the gas-phase dissociative ionization e⁻ + FCO → CO⁺ + F + 2 e⁻ was studied in r²SCAN-D4//ωB97X-D3(BJ) (remark: not checked against measurements), where its thermodynamic energy threshold E_thr at 0 K equals 15.77 eV.
the gas-phase dissociative electron attachment e⁻ + ZnMe(OMe) → Zn(OMe) + CH3⁻ was studied in CCSD(T)//ωB97X-D3(BJ) (remark: not checked against measurements), where its thermodynamic energy threshold E_thr at 0 K equals 3.26 eV.
Within CCSD(T)//ωB97X-D3(BJ), gas-phase F⁺ formation via e⁻ + CH3CF=CH2 → F⁺ + CH3CCH2 + 2e⁻ (parent molecule: 2-fluoropropene) is found to have a thermodynamic energy threshold E_thr at 0 K of 22.63 eV.
the gas-phase dissociative electron attachment e⁻ + Ru(dmbd) → Ru⁻ + dmbd (dmbd: 2,3-dimethylbutadiene) was studied in CCSD(T)//ωB97X-D3(BJ) (remark: not checked against measurements; some of this molecule's thresholds have a large triples correction; an atom's spin-orbit lowering may be too small), where its thermodynamic energy threshold E_thr at 0 K equals 1.54 eV.
the electron-induced heterolysis SeCl(NCO) → SeCl⁺ + NCO⁻ in the gas phase was studied in ωB97M-V//ωB97X-D3(BJ) (remark: not checked against measurements), where its thermodynamic energy threshold E_thr at 0 K equals 8.28 eV.
I-atom loss on electron ionization of gaseous CClI2 (products: CClI⁺ + I + 2 e⁻) was studied in r²SCAN-D4//ωB97X-D3(BJ) (remark: not checked against measurements), where its thermodynamic energy threshold E_thr at 0 K equals 10.26 eV.
Within r²SCAN-D4//ωB97X-D3(BJ), the gas-phase dissociative ionization e⁻ + AlMe(SH) → Al(SH) + CH3⁺ + 2 e⁻ (remark: not checked against measurements) is found to have a thermodynamic energy threshold E_thr at 0 K of 12.00 eV.
the electron-attachment-induced cleavage of vapor-phase TaFCl2 into neutral TaCl2 and the atomic fluorine anion was studied in r²SCAN-D4//ωB97X-D3(BJ) (remark: not checked against measurements; a ground state's spin is unsure), where its thermodynamic energy threshold E_thr at 0 K equals 3.20 eV.
Within r²SCAN-D4//ωB97X-D3(BJ), the gas-phase dissociative ionization e⁻ + (SiMeCl2)2 → CH3SiCl2SiCl2CH2 + H⁺ + 2 e⁻ (parent molecule: 1,1,2,2-tetrachloro-1,2-dimethyldisilane) (remark: not checked against measurements) is found to have a thermodynamic energy threshold E_thr at 0 K of 17.74 eV.
the gas-phase dissociative electron attachment e⁻ + AlMeCl2 → AlCl2 + CH3⁻ was studied in CCSD(T)//ωB97X-D3(BJ) (remark: not checked against measurements), where its thermodynamic energy threshold E_thr at 0 K equals 3.53 eV.
Within B2GP-PLYP-D3(BJ)//ωB97X-D3(BJ), the gas-phase ion-pair formation e⁻ + HfMeF3 → HfMeF2⁺ + F⁻ + e⁻ (remark: not checked against measurements) is found to have a thermodynamic energy threshold E_thr at 0 K of 11.06 eV.
the gas-phase ion-pair formation e⁻ + PN → P⁻ + N⁺ + e⁻ (parent molecule: phosphorus mononitride) was studied in ωB97M-V//ωB97X-D3(BJ) (remark: not checked against measurements), where its thermodynamic energy threshold E_thr at 0 K equals 20.03 eV.